Q: What does r²SCAN+D4 give for the neutral Cu vacancy (10-fold site) in CuCaO2 (space group Cmmm) (32-atom cell, from the pure elements)?
A: The formation energy is -0.2 eV.

Q: What does DFT (r2SCAN) give for the neutral Cl vacancy in CdSrCs2Cl6 (space group Fm-3m) (30-atom cell, from the pure elements)?
A: The formation energy is 4.0 eV.

Task: estimate the hybrid DFT (HSE06) result for the neutral Au vacancy (next to 4 Ag and 8 Au) in AgAu3 (space group Cmmm) (32-atom cell, Au-rich) (remark: doubtful: it includes the strain energy of another functional's geometry).
Answer: formation energy 0.7 eV

Task: estimate the PET-OMat-S (machine-learned potential) result for the neutral Pd vacancy in Heusler InPd2Er (32-atom cell, from the pure elements).
Answer: formation energy 1.2 eV

Task: estimate the GAM result for the neutral I vacancy in HgCu2I4 (space group P-42m) (28-atom cell, from the pure elements) (remark: doubtful: it includes the strain energy of another functional's geometry).
Answer: formation energy 1.0 eV

Task: estimate the DFT-PBEsol result for a neutral Pt vacancy in PtAu (space group P4/nmm) (36-atom cell, Pt-rich).
Answer: formation energy 1.1 eV

Q: What does DFT-PBEsol give for neutral antisite Au on the Br sublattice in AuBa2O2Br (space group R-3m) (24-atom cell, from the pure elements)?
A: The formation energy is 3.5 eV.

Q: What does hybrid DFT (HSE06) give for the neutral Ti vacancy (next to 4 Ni, 6 Si and 2 Ti) in Ni3Ti3HfSi5 (space group Pm) (24-atom cell, from the pure elements) (remark: doubtful: it includes the strain energy of another functional's geometry)?
A: The formation energy is 2.2 eV.

Q: What does DFT (r2SCAN) give for the neutral Zn vacancy in ZnPt2Rh (space group Cmmm) (32-atom cell, from the pure elements)?
A: The formation energy is 1.8 eV.

Q: What does r²SCAN+D3(BJ) give for the neutral Se vacancy (site 1 of 3) in ordered HfSe1.5Te0.5 (space group C2/m) (24-atom cell, from the pure elements)?
A: The formation energy is 4.3 eV.

Task: estimate the hybrid DFT (HSE06) result for a neutral Mg vacancy (site 2 of 4) in Mg6ZnGa (space group Amm2) (32-atom cell, from the pure elements) (remark: doubtful: it includes the strain energy of another functional's geometry).
Answer: formation energy 0.5 eV

Q: What does DFT (r2SCAN) give for the neutral Ge vacancy in FeTi6Ge2 (space group P-62m) (27-atom cell, from the pure elements)?
A: The formation energy is 3.8 eV.

Task: estimate the DFT-PBEsol result for a neutral Mg vacancy (next to 4 Mg and 12 Zn) in CaMg3Zn8 (space group Cm) (36-atom cell, from the pure elements).
Answer: formation energy 1.1 eV

Q: What does DFT-PBEsol give for neutral antisite Co on the Al sublattice (site 5 of 5) in Al5Ni3PtCo (space group P4mm) (40-atom cell, from the pure elements)?
A: The formation energy is 1.7 eV.

Task: estimate the DFT-PBEsol result for neutral antisite Hf on the Zr sublattice (site 2 of 2) in ordered Hf0.25Zr0.75N (space group P-6m2) (32-atom cell, from the pure elements).
Answer: formation energy 0.1 eV

Q: What does hybrid DFT (HSE06) give for the neutral Mg vacancy in LaMg2Ca (space group Fm-3m) (32-atom cell, from the pure elements) (remark: doubtful: it includes the strain energy of another functional's geometry)?
A: The formation energy is 1.1 eV.